First-principles data

Bi₂RuFeO₆ (space group #146) by PBEsol (remark: doubtful: it includes the strain energy of another functional's geometry) -> energy of formation -1.15 eV/atom
β-Si₃N₄ by PBE -> lattice constant a 7.665 Å, lattice constant c 2.927 Å, density 3.128 g/cm³, mean distance to the nearest neighbour 1.745 Å, shortest distance from N to its first shell of neighbours 1.743 Å, longest distance from N to its first shell of neighbours 1.749 Å; vs observed: a = 7.608, c = 2.911 Å (β), density = 3.1 g/cm³ (β, ceramic, hot-pressed)
ZnSn₅O₆ (space group #99) by AM05 -> computed smallest direct gap 1.268 eV
GaAlBi₂ (space group #156) by PET-OMat-S (machine-learned potential) -> shear modulus (Hill average) 19.95 GPa, Young's modulus (Hill average) 50.47 GPa, elastic constant C11 64.42 GPa, elastic constant C12 24.27 GPa, elastic constant C13 17.55 GPa, elastic constant C33 74.81 GPa
LiBaPrTeO₆ (space group #216) by LDA+U -> volume 12.1 Å³/atom
Ru₂GeSi (space group #4), uniaxial [010] strain of +0.8% by MACE-MPA-0 (machine-learned potential) -> volume 14.0 Å³/atom
Ga₂SeS (space group #156), uniaxial [11̄00] strain of +1% by SevenNet-l3i5+D3(BJ) (machine-learned potential) -> volume 23.1 Å³/atom
MoAl (space group #65) by rev-vdW-DF2 -> lowest optical phonon at the zone centre (negative if imaginary) 66.66 cm⁻¹
antifluorite Rb₂Te (space group #225) by PBE+D2 -> volume 50.2 Å³/atom
ZrSnSSe₃ (space group #156), -1.2% biaxial strain parallel to (0001) by rev-vdW-DF2 -> energy relative to the unstrained cell 3.133 meV/atom, mean in-plane stress, positive in tension -1.651 GPa
Ti₂TaPd₃Ge₃ (space group #38), +3% biaxial strain parallel to (100) by PBEsol -> computed band gap 0.00 eV
SbGaN₂ (space group #156) by PBEsol -> computed band gap 0.20 eV